- perovskite SrTiO₃ with 1 N_O and 1 F_O substitutions in 4 formula units, most stable configuration found, stress-free, Pm symmetry, pseudocubic setting (a ≤ b ≤ c): r2SCAN+rVV10 (remark: not checked against measurements; functionals give different space groups) lattice parameter a 3.883 Å, b-axis lattice constant 3.896 Å, lattice parameter c 3.974 Å, unit-cell volume per formula unit (V/Z) 60.13 Å³, mean bridging-anion bond angle between neighbouring octahedra 170.3 degrees
- TiN(111) with θ(O) = 1 at the next N sites and θ(H) = 1/3 on top of the O, reaction O-H* + Ru(EtCp)(NC4H4) → O-Ru(NC4H4)* + EtCpH (Ru(EtCp)(NC4H4) = (ethylcyclopentadienyl)(pyrrolyl)ruthenium), lateral cell area: 0.93 nm²: rev-vdW-DF2//r2SCAN+rVV10 (remark: not checked against measurements) adsorbed-product state energy with respect to the isolated reactants 0.97 eV, net reaction energy with reactants and products at infinite separation 1.30 eV, ΔE_des (gaseous product) 0.33 eV
- the reaction SiCl4* → SiCl3* + Cl* on Si-terminated Mo5Si3(110): harmonic transition-state theory on r2SCAN+rVV10//rev-vdW-DF2 (remark: the same calculation in rev-vdW-DF2 missed its lab check on barriers) log10 of the forward rate coefficient in s⁻¹ at 200 °C 5.3, log10 of the forward rate coefficient in s⁻¹ at 300 °C 6.6, log10 of the forward rate coefficient in s⁻¹ at 400 °C 7.4, log₁₀(k_−1/s⁻¹), reverse step, per site with θ = 1 for each reacting adsorbate, T = 300 °C -6.4, log₁₀ of the surface reaction probability per collision from the gas phase at 300 °C -5.8
- gas-phase ion-pair formation e⁻ + SnH2Ph → SnH2⁺ (as loosely held pieces) + Ph⁻ + e⁻: PBE0-D3(BJ)//ωB97X-D3(BJ) (remark: not checked against measurements) thermochemical threshold at 0 K 9.01 eV